Simulation summary

According to r2SCAN molecular dynamics, one impact of a neutral 6.8 eV Xe atom on bare Pt(111) (incident at 30° from the normal, on a line that passes 1.38 Å from Pt at the top and 1.86 Å from Pt at the top, slab at 0 K, depths below the host's highest atom, negative above it) (remark: one trajectory, not a mean) has a kinetic energy of the slab (at 122.8 fs) of 1.93 eV, a kinetic energy of the slab (at 152.8 fs) of 1.40 eV, a kinetic energy of the slab (at 211.7 fs) of 1.16 eV, a kinetic energy of the slab (at 240.4 fs) of 1.22 eV, a kinetic energy of the slab (at 269.2 fs) of 1.23 eV and a kinetic energy of the slab (at 327 fs) of 1.72 eV.
According to r2SCAN molecular dynamics, one impact of a neutral 15 eV He atom on clean W(100) surface (normal incidence, impact parameters 1.19 Å to top-layer W and 1.11 Å to W at depth 1.5 Å, slab at 0 K, depth measured from the topmost host atom, positive inward) (remark: one trajectory, not a mean) has a kinetic energy of the slab (at 16.6 fs) of 0.21 eV, a kinetic energy of the slab (at 20.6 fs) of 0.64 eV, a kinetic energy of the slab (at 23.9 fs) of 0.92 eV, a kinetic energy of the slab (at 24.5 fs) of 1.03 eV, a kinetic energy of the slab (at 33 fs) of 1.26 eV and a kinetic energy of the slab (at 40.7 fs) of 1.06 eV.